Computed values

GGA-PBEsol run on InPS3 (Immm) finished: formation energy = -0.26 eV per atom
r²SCAN run on SmMoO4 (I41/amd) finished: formation energy = -2.78 eV per atom
GAM run on Sn2WMo2S10 (Cm), free-standing 2D crystal, layer count 1 (remark: doubtful: it includes the strain energy of another functional's geometry) finished: formation energy = -0.08 eV per atom
HSE run on Cd2Zn3STe4 (R3m) finished: formation energy = -0.60 eV per atom
optB88-vdW run on SnGe2 (Imma) (remark: doubtful: it includes the strain energy of another functional's geometry) finished: formation energy = 0.07 eV per atom
vdW-DF3-opt2 run on La3Cu2Zn (P4/mmm) (remark: doubtful: it includes the strain energy of another functional's geometry) finished: formation energy = -0.20 eV per atom
r²SCAN run on Ru2Co4PtGeSi4 (I4mm) (remark: doubtful: it includes the strain energy of another functional's geometry) finished: formation energy = -0.32 eV per atom
SevenNet-l3i5 (machine-learned potential) run on TaMoS3Se (Pmc21), free-standing 2D crystal, layer count 1 (remark: doubtful: it includes the strain energy of another functional's geometry) finished: formation energy = -0.92 eV per atom
vdW-DF-cx run on Sc4AgCu (P4/mmm) (remark: doubtful: it includes the strain energy of another functional's geometry) finished: formation energy = -0.13 eV per atom
GGA-PBEsol run on BaAl2Ti2O8 (P-3) finished: formation energy = -3.09 eV per atom
TM run on Ta2CoNi5Al4 (I4/mmm) (remark: doubtful: it includes the strain energy of another functional's geometry) finished: formation energy = -0.48 eV per atom
PET-OMAD-S+D3(BJ) (machine-learned potential) run on Ca2In2S5 (P-3m1), free-standing 2D crystal, layer count 1 finished: formation energy = -1.35 eV per atom